DFT results

Calculations on the reaction Ru(tmm)(CO)3 → Ru(tmm)(CO)2* + CO (Ru(tmm)(CO)3 = tricarbonyl(trimethylenemethane)ruthenium) on hydrogen-passivated Si$_{0.5}$Ge$_{0.5}$(100)-(2×1) surface with a single H on every dimer atom (1.22 nm² surface unit cell, gas-phase pressure of 10 Pa) with transition-state theory on r2SCAN+rVV10 (remark: this method missed its lab check on sticking probabilities; one random arrangement of the alloy; with estimated vibrations) yield a log10 of the net rate per site in s⁻¹ at 150 °C, ignoring competing reactions of -18.9, a log10 of the net rate per site in s⁻¹ at 250 °C, ignoring competing reactions of -15.4, a log10 of the net rate per site in s⁻¹ at 350 °C, ignoring competing reactions of -13.0 and a log10 of the net rate per site in s⁻¹ at 450 °C, ignoring competing reactions of -11.3. With scalar-relativistic r2SCAN, we obtain for the Ne + Br system (two neutral atoms in free space) (lowest state found, V(r)/(Z_1Z_2e²/4πε_0r)) (remark: not checked against measurements) a Coulomb screening factor for atoms 1.6 Å apart of 0.00185, a Coulomb screening factor for atoms 1.8 Å apart of 0.000987, a Coulomb screening factor for atoms 2 Å apart of 0.000501, a Coulomb screening factor for atoms 2.2 Å apart of 0.000240, a Coulomb screening factor for atoms 2.4 Å apart of 0.000107 and a Coulomb screening factor for atoms 2.6 Å apart of 4.06e-05.